Calculated properties

Formula & Case & Functional & Remark & Net s spin on the atom (in its PAW sphere) [electrons] & Net p spin on the atom (in its PAW sphere) [electrons] & Net d spin on the atom (in its PAW sphere) [electrons] \\
\hline
amorphous In-Ga-Zn oxide (In:Ga:Zn = 2:3:1) & In atom (neighbours O at 2.05, 2.07, 2.18 and 2.29 Å; nearest metal Zn at 3.18 Å; 2.23 Å from the defect) with the most spin in its sphere at an O vacancy with one H 3.4 Å away (charge 0; as H on metal; the missing O was bonded to 2 In and 2 Ga; the metals nearest to the vacant site are In at 2.2 Å, In at 2.3 Å, Zn at 2.4 Å, In at 2.7 Å and Ga at 3.2 Å) & LAK on r2SCAN geometries & a learned potential made the glass; this form is never the stable one in HSE06 & 0.087 & 0.055 & 0.000 \\